An O atom (bonded to 2 Ga and 1 Zn at 1.84 to 2.02 Å) in amorphous InGaZnO4 (cooled at 270 K/ps) (defect-free, quenched sample 5) was studied in r2SCAN (remark: such values missed their lab check; a learned potential made the glass), where its oxygen-17 quadrupolar coupling C_Q equals 2.97 MHz and its electric field gradient asymmetry parameter equals 0.71.